Si2ON2 (Cmc21), Fe interstitial (Fe(i)) by DD-RSH-CAM (remark: a lower state may be missing; this method missed its lab check) -> highest stable charge 2 e
hexagonal CdS, substitutional In impurity at the Cd site (In(Cd)) by hybrid DFT (HSE06) (remark: this method missed its lab check) -> highest stable charge 1 e, lowest stable charge 0.00 e
2H-WS2 (P63/mmc), F interstitial (F(i)) by hybrid DFT (HSE06) (remark: a lower state may be missing; this method missed its lab check) -> highest stable charge 0.00 e, lowest stable charge -1 e
MgO, Au interstitial (Au(i)) by r2SCAN with HSE06 band edges (remark: a further charge may be stable; a lower state may be missing) -> highest stable charge 3 e, lowest stable charge -1 e